Calculated properties

Rb3WO3F3 (R3) | PBEsol | calculated max. energy gap near EF 4.559 eV | calculated E_gap (HOMO-LUMO) 4.559 eV